Computed values

r²SCAN run on Na₈Sn₃ (R-3m) finished: formation energy = -0.23 eV/atom
r²SCAN run on Ca₂CdO₄Sr (R-3m) finished: formation energy = -2.65 eV/atom
r²SCAN+U run on dolomite-type B₂MnO₆Sn finished: formation energy = -2.38 eV/atom
r²SCAN run on Mo₅Nb₆Pt (Immm) finished: formation energy = -0.23 eV/atom